First-principles data

formula & case & theory & ²⁷Al nuclear quadrupole coupling constant (NQCC) [MHz] & ∫(ρ↑ − ρ↓) dV over the atom's Voronoi cell [electrons] \\
\hline
aluminium nitride (AlN) & cadmium dopant on an aluminum site (CdAl), charge 0, spin 1/2, about C3v symmetry, nucleus: Al with 4 N at 1.89 to 1.90 Å, 2.8 Å from the atom with the most spin & PBEsol on HSE06 geometries & 1.57 & -0.001 \\